Crystal & Symmetry & Case & Theory & Theoretical E$_{gap}$ [eV] \\
\hline
As2 Pt1 Rb2 & Cmcm, orthorhombic & (100) surface plane, 13.2 Å film & HSE06 & 0.80 \\
Cs5F4Cl & C2/m & (110) surface, 8.1 Å film & HISS & 6.09 \\
Ag5 Cu4 & Fmm2, orthorhombic & - & LDA & 0.00 \\
YNiZn3 & P21/m & (100) surface, 12.1 Å film & r²SCAN & 0.00 \\
Cs2 I6 Mn1 & Fm$\bar{3}$m, cubic & - & HSE06 & 0.00 \\
Ba1 Cu2 Si1 & Pmmn, orthorhombic & (100) surface plane, 12.5 Å film & vdW-DF-cx & 0.00 \\
CaAu2GaAl & - & (100) film, about 8 Å thick, with Zn for the outermost Al & HSE06 & 0.00 \\
Ag4 Cu1 & - & (001)-oriented film, about 11 Å thick ({103} on the underlying tetragonal axes) & HISS & 0.00 \\